Simulation summary

the reaction RuO(dmbd)* → Ru(dmbd)* + O* on Ru(10-15) (dmbd: 2,3-dimethylbutadiene) was studied in optB88-vdW//rev-vdW-DF2 (remark: this method puts whole depositions too far uphill), where its reaction energy (each species adsorbed separately) equals -0.47 eV.